Computed values

Within r²SCAN, Ir1 Mn1 Pt1 V1 in Pmmm (remark: doubtful) is found to have a Poisson's ratio (Hill average) of 0.266, a longitudinal speed of sound in a polycrystal of 4.905 km/s, a transverse speed of sound in a polycrystal of 2.769 km/s and an elastic Debye temperature of 379.9 K. Within PBEsol, RuPt7 in Fm-3m is found to have a Poisson's ratio (Hill average) of 0.360, a longitudinal speed of sound in a polycrystal of 4.502 km/s, a transverse speed of sound in a polycrystal of 2.108 km/s and an elastic Debye temperature of 287.6 K.